DFT results

m-HfO2, Zr_Hf–W_Hf
functional: DFT-r2SCAN
(+2/+1) level relative to the valence band maximum: 2.23 eV
(+1/0) level relative to the valence band maximum: 2.80 eV
(0/-1) level relative to the valence band maximum: 4.40 eV